DFT results

Crystal & Case & Method & Remark & Result \\
\hline
Si2Cl6 adsorbed on Ru(0001), with a full layer of H in fcc hollows & coverage 0.99 per nm², intact & r2SCAN+rVV10 & - & net QTAIM charge of the adsorbate -0.02 e; ΔΦ -0.11 eV \\
SiHCl$_3$ on an otherwise clean Mo(110) surface & coverage 0.89 per nm², intact & r2SCAN+rVV10 & at best metastable, as a reacted form is lower in r2SCAN+rVV10 & net QTAIM charge of the adsorbate -0.14 e; ΔΦ -1.09 eV \\
XeF$_2$ on dehydrated amorphous SiO$_2$ with strained, exposed Si and 1.4 free OH/nm² & coverage 0.69 per nm², intact & r2SCAN+rVV10 & one small patch, and a learned potential made the glass; the surface is metastable, as it has a lower form; at best metastable, as a reacted form is lower in r2SCAN+rVV10 & net QTAIM charge of the adsorbate 0.00 e; E$_{vac}$(after adsorption) − E$_{vac}$(before adsorption) -0.68 eV \\
WOCl$_4$ on clean Si(100)-p(2×2) with buckled dimers & coverage 0.85 per nm², intact & r2SCAN+rVV10 & the program warned about an electronic state; not fully relaxed; at best metastable, as a reacted form is lower in r2SCAN+rVV10 & net QTAIM charge of the adsorbate -1.63 e; E$_{vac}$(after adsorption) − E$_{vac}$(before adsorption) -0.09 eV; absolute value of the Hirshfeld magnetic moment on the adsorbate 1.86 Bohr magnetons \\
AsH$_3$ on an otherwise clean Rh(111) surface & coverage 1.01 per nm², intact & r2SCAN+rVV10 & at best metastable, as a reacted form is lower in r2SCAN+rVV10 & net QTAIM charge of the adsorbate 0.27 e; ΔΦ -0.73 eV \\